When the (001) surface of Ba2Pb in Pnma (15.9 Å film) is calculated with r²SCAN, the mean distance to the nearest neighbour is 3.534 Å, the distance between the film's outermost nuclei is 14.73 Å and the shortest distance between two atoms is 3.389 Å.